formula, symmetry, theory, result
Mg₂CaN₂(0001) surface, "P3̄m1, No. 164", r2SCAN meta-GGA, ionization potential 3.23 eV
Rb₃TaO₈, "I4̄2m, No. 121", DD-r2SCANH with spin-orbit coupling, computed band gap 7.91 eV